Simulation summary

the TS for inward diffusion of Cl at Ti(0001) (Cl at 1.9 at./nm², between its strongest binding sites on the surface and within 2.15 Å below it) was studied in rev-vdW-DF2 (remark: magnetic, but relaxed without spin), where its z(Cl) − z(top atoms of clean surface) equals -0.14 angstrom, its distance between Cl and the closest Ti atom equals 2.29 angstrom and its Cl Bader charge equals -1.13 e.